DFT results

When the point defect Au(Ge) in ilmenite-type GeO3Zn (site fraction 1/8) is calculated with vdW-DF-cx, the net spin magnetic moment per cell is 0.999 μ_B and the maximum site-projected spin moment is 0.361 μ_B. When vanadium incorporated on the Zn sublattice in rock-salt OZn (dopant: V, 12.5%) is calculated with WC (remark: doubtful: the moment doesn't fit the electron count, so bands are partly filled on this k-mesh), the net spin magnetic moment per cell is 2.76 μ_B and the maximum site-projected spin moment is 2.288 μ_B. When the neutral point defect V(O) (next to 4 Li and 2 Ru) in Li3O4Ru (P2/c) (32-atom simulation cell) is calculated with r²SCAN, the net spin magnetic moment per cell is 0.000 μ_B and the maximum site-projected spin moment is 1.675 μ_B. When the point defect Hg(Ga) (site 2 of 2) in AsGa6N3P2 (C222) (dopant: Hg, 8.33%) is calculated with r²SCAN, the net spin magnetic moment per cell is 0.951 μ_B and the maximum site-projected spin moment is 0.163 μ_B. We ran OFR2 on the neutral point defect V(Sc) (site 4 of 4) in ordered Sc0.625In0.375N (Fmm2) (32-atom simulation cell) (remark: doubtful: the moment doesn't fit the electron count, so bands are partly filled on this k-mesh) and found that its net spin magnetic moment per cell is 2.035 μ_B and its maximum site-projected spin moment is 0.168 μ_B. We ran r²SCAN+D4 on the neutral point defect V(Hg) (site 1 of 2) in HgTe3Zn2 (Cm) (36-atom simulation cell) (remark: doubtful) and found that its net spin magnetic moment per cell is 0.140 μ_B and its maximum site-projected spin moment is 0.032 μ_B. When a neutral Pt vacancy (site 4 of 5) in MnPt14Pd (P4/mmm) (32-atom cell) is calculated with PBEsol (remark: doubtful), the net spin magnetic moment per cell is 7.833 μ_B. We ran r²SCAN+D3(BJ)-ATM on the point defect As(O) (site 2 of 4) in O2Ti(B) (site fraction 1/24) and found that its net spin magnetic moment per cell is 1 μ_B and its maximum site-projected spin moment is 0.528 μ_B. We ran r²SCAN+rVV10 on the point defect As(O) (site 1 of 4) in O4SiZn2-V (site fraction 1/16) and found that its net spin magnetic moment per cell is 1 μ_B and its maximum site-projected spin moment is 0.294 μ_B. We ran r²SCAN+rVV10 on Fe2Se27Zn25 (I-4m2) (middle dopant pair) and found that its net spin magnetic moment per cell is 8 μ_B and its maximum site-projected spin moment is 3.437 μ_B. We ran PBEsol on the point defect N(S) (site 3 of 3) in Ca6S5 (C2/m) (site fraction 1/15) and found that its net spin magnetic moment per cell is 1 μ_B and its maximum site-projected spin moment is 0.014 μ_B. We ran OFR2 on the point defect Ge(Ni) (site 2 of 2) in Ni2O6SbSc (R3) (site fraction 1/8) and found that its net spin magnetic moment per cell is 2 μ_B and its maximum site-projected spin moment is 1.535 μ_B. When the point defect Zn(Ga) (next to 2 As and 2 Bi) in As3BiGa4 (C2) (site fraction 1/24) is calculated with r²SCAN (remark: doubtful), the net spin magnetic moment per cell is 0.250 μ_B and the maximum site-projected spin moment is 0.031 μ_B. We ran r²SCAN on the point defect As(C) (site 3 of 3) in AgC4N3 (Ima2) (site fraction 1/32) and found that its net spin magnetic moment per cell is 1 μ_B and its maximum site-projected spin moment is 0.369 μ_B. When the point defect Sc(W) in tetragonal O3W (P4/ncc) (site fraction 1/8) is calculated with PBEsol (remark: doubtful), the net spin magnetic moment per cell is 2.995 μ_B. When a neutral S vacancy (6-fold site) in LaScNiS3 (P21/m) (24-atom cell) is calculated with PBEsol (remark: doubtful), the net spin magnetic moment per cell is 0.338 μ_B and the maximum site-projected spin moment is 0.074 μ_B. We ran SCAN+rVV10 on the neutral point defect H(i) in CdF6GaIn (P312) (27-atom simulation cell) and found that its net spin magnetic moment per cell is 1 μ_B and its maximum site-projected spin moment is 0.143 μ_B. When the neutral point defect F(i) in GeO4Sr2 (P21/m) (28-atom simulation cell) is calculated with r²SCAN, the net spin magnetic moment per cell is 1 μ_B and the maximum site-projected spin moment is 0.463 μ_B. When the neutral point defect V(Ga) (site 2 of 3) in Al3Ga3InN7 (R3m) (42-atom simulation cell) is calculated with optB86b-vdW, the net spin magnetic moment per cell is 3 μ_B and the maximum site-projected spin moment is 0.495 μ_B. When the point defect Al(Ni) in Cl2Ni (P63mc) (site fraction 1/18) is calculated with MN15, the net spin magnetic moment per cell is 33 μ_B and the maximum site-projected spin moment is 1.571 μ_B. When In substituting for Ge in HfGeO4 (I41/amd) (1 in 8) is calculated with PBEsol, the net spin magnetic moment per cell is 1 μ_B and the maximum site-projected spin moment is 0.116 μ_B. We ran BEEF-vdW on Bi6GeO3S5 (Cmme) (middle dopant pair) (remark: doubtful) and found that its net spin magnetic moment per cell is 1.999 μ_B and its maximum site-projected spin moment is 0.271 μ_B. We ran r²SCAN on the neutral point defect Zr(Te) in a sheet of TeZr (36-atom simulation cell) (remark: doubtful) and found that its net spin magnetic moment per cell is 2.001 μ_B. We ran r²SCAN on the point defect Ta(Sn) in ordered HfSn0.5Ge0.5O4 (Pm) (site fraction 1/4) and found that its net spin magnetic moment per cell is 0.926 μ_B and its maximum site-projected spin moment is 0.362 μ_B. We ran r²SCAN on the point defect Ag(Fe) (next to 8 Fe) in Fe9Ni2Pt (P4/mmm) (site fraction 1/18) (remark: doubtful: the cells may differ in a second way, such as a distortion that only some of them made, so their differences needn't come from the stated change) and found that its net spin magnetic moment per cell is 51.26 μ_B. When the point defect P(O) (site 4 of 4) in InLa3O6 (Cmc21) (site fraction 1/24) is calculated with r²SCAN+D3(BJ)-ATM, the net spin magnetic moment per cell is 1 μ_B and the maximum site-projected spin moment is 0.501 μ_B. When the point defect In(Pb) in O3PbRb2 (Pnma) (site fraction 1/4) is calculated with r²SCAN+rVV10, the net spin magnetic moment per cell is 0.998 μ_B and the maximum site-projected spin moment is 0.806 μ_B. When the neutral point defect V(Na) (site 2 of 2) in BiCaNa3Sb2Sr2 (Amm2) (36-atom simulation cell) is calculated with r²SCAN (remark: doubtful), the net spin magnetic moment per cell is 0.223 μ_B and the maximum site-projected spin moment is 0.085 μ_B. When As substituting for Se in Li3TaSSe3 (R3m) (1 in 12) is calculated with r²SCAN+D3(BJ), the net spin magnetic moment per cell is 1 μ_B and the maximum site-projected spin moment is 0.373 μ_B. We ran PBEsol on the neutral point defect B(i) in Fe8Zn (I4/mmm) (27-atom simulation cell) (remark: doubtful) and found that its net spin magnetic moment per cell is 49.93 μ_B. We ran r²SCAN on Cu substituting for Ge in MgLa2GeO6 (R-3) (1 in 4) and found that its net spin magnetic moment per cell is 1 μ_B and its maximum site-projected spin moment is 0.592 μ_B. When the point defect Co(Ni) (site 1 of 2) in BaNi4O8 (R-3m) (dopant: Co, 6.25%) is calculated with HSE06, the net spin magnetic moment per cell is 7 μ_B and the maximum site-projected spin moment is 1.666 μ_B.